DFT results

Compound	Symmetry	Case	Functional	Remark	Result
Hf4S3Se5	P3m1	antimony at the selenium position (Sb_Se) (site 4 of 5), 1/20 substitution	rVV10	doubtful: the moment doesn't fit the electron count, so bands are partly filled on this k-mesh	net spin moment of the cell 0.556 μB; largest spin moment on one atom 0.166 μB
Ga3Al5N4P4	Pm	-	r²SCAN	-	calculated gap between filled and empty levels 0.155 eV